One Kr atom in hydrogen-containing amorphous carbon (36 at.% H, cell formula C96H54) (at one cell's bottleneck, in a ring of 17 C atoms, centred 1.51 Å from the nearest atom of the undisturbed glass, closest contact Kr to H 2.21 Å, at the transition state) was studied in r2SCAN+rVV10 (remark: the glass is a bond-switching model), where its highest harmonic normal-mode frequency of the gas species with the glass network fixed equals 210 cm^-1 and its 2nd largest harmonic wavenumber of the guest species with the host immobilized equals 170 cm^-1.
Within r2SCAN+rVV10, one CO2 molecule in organosilicate glass (SiCOH) with two methyl groups to three Si (modelled as Si27C18O45H54) (at one cell's lowest site, centred 2.6 Å from the nearest atom of the undisturbed glass, closest contact O to H 2.51 Å, at rest) (remark: the glass is a bond-switching model) is found to have a 7th highest harmonic normal-mode frequency of the gas species with the glass network fixed of 90 cm^-1, a 8th highest harmonic normal-mode frequency of the gas species with the glass network fixed of 80 cm^-1 and a 9th highest harmonic normal-mode frequency of the gas species with the glass network fixed of 60 cm^-1.
Within r2SCAN+rVV10, one HF molecule in amorphous silicon oxycarbide with 9% C and no H (modelled as Si42C10O64) (at one cell's bottleneck, in a ring of 7 Si and 7 O atoms, centred 2.3 Å from the nearest atom of the undisturbed glass, closest contact H to O 1.57 Å, at the transition state) (remark: the glass is a bond-switching model; for the intact gas, which may also react with the glass) is found to have a highest harmonic normal-mode frequency of the gas species with the glass network fixed of 3460 cm^-1, a 2nd largest harmonic wavenumber of the guest species with the host immobilized of 840 cm^-1, a rigid-host harmonic frequency ω of guest mode 3 (in descending order of frequency) of 680 cm^-1, a 4th highest harmonic normal-mode frequency of the gas species with the glass network fixed of 290 cm^-1 and a 5th highest harmonic normal-mode frequency of the gas species with the glass network fixed of 170 cm^-1.
Within r2SCAN+rVV10, one HCl molecule in densified amorphous SiO2 (at one cell's lowest site, centred 2.78 Å from the nearest atom of the undisturbed glass, closest contact H to O 1.84 Å, at rest) (remark: the glass is a bond-switching model; for the intact gas, which may also react with the glass) is found to have a highest harmonic normal-mode frequency of the gas species with the glass network fixed of 2760 cm^-1, a 2nd largest harmonic wavenumber of the guest species with the host immobilized of 460 cm^-1, a rigid-host harmonic frequency ω of guest mode 3 (in descending order of frequency) of 320 cm^-1, a 4th highest harmonic normal-mode frequency of the gas species with the glass network fixed of 200 cm^-1, a 5th highest harmonic normal-mode frequency of the gas species with the glass network fixed of 130 cm^-1 and a 6th highest harmonic normal-mode frequency of the gas species with the glass network fixed of 100 cm^-1.
Within r2SCAN+rVV10, one Ar atom in Si4O5N2 with an amorphous structure (at one cell's lowest site, centred 3.21 Å from the nearest atom of the undisturbed glass, closest contact Ar to O 3.22 Å, at rest) (remark: a learned potential made the glass) is found to have a highest harmonic normal-mode frequency of the gas species with the glass network fixed of 100 cm^-1, a 2nd largest harmonic wavenumber of the guest species with the host immobilized of 50 cm^-1 and a rigid-host harmonic frequency ω of guest mode 3 (in descending order of frequency) of 40 cm^-1.
One CO molecule in carbon-doped oxide (SiCOH) with one CH3 per Si (amorphous Si22C22O33H66 model) (at one cell's bottleneck, centred 1.75 Å from the nearest atom of the undisturbed glass, closest contact C to H 2.43 Å, at the transition state) was studied in r2SCAN+rVV10 (remark: the glass is a bond-switching model; what the saddle joins is unconfirmed; the top is approximate, as no saddle converged), where its highest harmonic normal-mode frequency of the gas species with the glass network fixed equals 2180 cm^-1, its 2nd largest harmonic wavenumber of the guest species with the host immobilized equals 190 cm^-1, its rigid-host harmonic frequency ω of guest mode 3 (in descending order of frequency) equals 130 cm^-1, its 4th highest harmonic normal-mode frequency of the gas species with the glass network fixed equals 110 cm^-1 and its 5th highest harmonic normal-mode frequency of the gas species with the glass network fixed equals 70 cm^-1.
Within r2SCAN+rVV10, one CO2 molecule in BPSG oxide with atomic ratios B/Si = 3/14 and P/Si = 2/14 (simulation cell Si28B6P4O75) (at one cell's lowest site, centred 2.8 Å from the nearest atom of the undisturbed glass, closest contact O to O 2.78 Å, at rest) (remark: the glass is a bond-switching model) is found to have a 7th highest harmonic normal-mode frequency of the gas species with the glass network fixed of 130 cm^-1, a 8th highest harmonic normal-mode frequency of the gas species with the glass network fixed of 110 cm^-1 and a 9th highest harmonic normal-mode frequency of the gas species with the glass network fixed of 70 cm^-1.
Within r2SCAN+rVV10, one H2O molecule in amorphous organosilica (SiCOH) with a quarter of its siloxane linkages replaced by Si-CH2-Si (represented by Si32C16O48H32) (at one cell's bottleneck, in a ring of 9 Si, 3 C and 6 O atoms, centred 0.74 Å from the nearest atom of the undisturbed glass, closest contact H to H 1.85 Å, at the transition state) (remark: the glass is a bond-switching model) is found to have a 7th highest harmonic normal-mode frequency of the gas species with the glass network fixed of 190 cm^-1 and a 8th highest harmonic normal-mode frequency of the gas species with the glass network fixed of 150 cm^-1.
One CO2 molecule in non-crystalline SiO2 with 1 mol of OH per 6 mol of Si (simulation cell Si36O75H6) (at one cell's lowest site, centred 2.85 Å from the nearest atom of the undisturbed glass, closest contact O to H 1.96 Å, at rest) was studied in r2SCAN+rVV10 (remark: the glass is a bond-switching model), where its highest harmonic normal-mode frequency of the gas species with the glass network fixed equals 2420 cm^-1, its 2nd largest harmonic wavenumber of the guest species with the host immobilized equals 1360 cm^-1, its rigid-host harmonic frequency ω of guest mode 3 (in descending order of frequency) equals 630 cm^-1, its 4th highest harmonic normal-mode frequency of the gas species with the glass network fixed equals 620 cm^-1, its 5th highest harmonic normal-mode frequency of the gas species with the glass network fixed equals 150 cm^-1 and its 6th highest harmonic normal-mode frequency of the gas species with the glass network fixed equals 110 cm^-1.
Within r2SCAN+rVV10, one H2O molecule in P-doped silica glass (PSG, atomic P/Si = 1/8, Si32P4O74 supercell) (at one cell's lowest site, centred 2.3 Å from the nearest atom of the undisturbed glass, closest contact H to O 2.00 Å, at rest) (remark: the glass is a bond-switching model) is found to have a highest harmonic normal-mode frequency of the gas species with the glass network fixed of 3770 cm^-1, a 2nd largest harmonic wavenumber of the guest species with the host immobilized of 3420 cm^-1, a rigid-host harmonic frequency ω of guest mode 3 (in descending order of frequency) of 1600 cm^-1, a 4th highest harmonic normal-mode frequency of the gas species with the glass network fixed of 720 cm^-1, a 5th highest harmonic normal-mode frequency of the gas species with the glass network fixed of 690 cm^-1 and a 6th highest harmonic normal-mode frequency of the gas species with the glass network fixed of 400 cm^-1.
One HCl molecule in amorphous SiC:H dielectric whose H atomic fraction is 42% (represented by Si40C44H60) (at one cell's lowest site, centred 1.76 Å from the nearest atom of the undisturbed glass, closest contact H to H 1.44 Å, at rest) was studied in r2SCAN+rVV10 (remark: the glass is a bond-switching model; for the intact gas, which may also react with the glass), where its highest harmonic normal-mode frequency of the gas species with the glass network fixed equals 2380 cm^-1, its 2nd largest harmonic wavenumber of the guest species with the host immobilized equals 610 cm^-1, its rigid-host harmonic frequency ω of guest mode 3 (in descending order of frequency) equals 460 cm^-1, its 4th highest harmonic normal-mode frequency of the gas species with the glass network fixed equals 190 cm^-1, its 5th highest harmonic normal-mode frequency of the gas species with the glass network fixed equals 150 cm^-1 and its 6th highest harmonic normal-mode frequency of the gas species with the glass network fixed equals 100 cm^-1.
One Ar atom in a-SiCN:H with 21 at.% H (modeled as Si46N32C26H28) (at one cell's bottleneck, in a ring of 6 Si, 3 C and 3 N atoms, centred 1.29 Å from the nearest atom of the undisturbed glass, closest contact Ar to H 1.98 Å, at the transition state) was studied in r2SCAN+rVV10 (remark: the glass is a bond-switching model), where its highest harmonic normal-mode frequency of the gas species with the glass network fixed equals 310 cm^-1 and its 2nd largest harmonic wavenumber of the guest species with the host immobilized equals 270 cm^-1.
One H2O molecule in a-SiBCN (8 at.% H, Si28B24N54C8H10 supercell) (at one cell's lowest site, centred 2.12 Å from the nearest atom of the undisturbed glass, closest contact O to Si 1.86 Å, at rest) was studied in r2SCAN+rVV10 (remark: the glass is a bond-switching model; for the intact gas, which may also react with the glass), where its highest harmonic normal-mode frequency of the gas species with the glass network fixed equals 3490 cm^-1, its 2nd largest harmonic wavenumber of the guest species with the host immobilized equals 2990 cm^-1, its rigid-host harmonic frequency ω of guest mode 3 (in descending order of frequency) equals 1580 cm^-1, its 4th highest harmonic normal-mode frequency of the gas species with the glass network fixed equals 790 cm^-1, its 5th highest harmonic normal-mode frequency of the gas species with the glass network fixed equals 740 cm^-1 and its 6th highest harmonic normal-mode frequency of the gas species with the glass network fixed equals 480 cm^-1.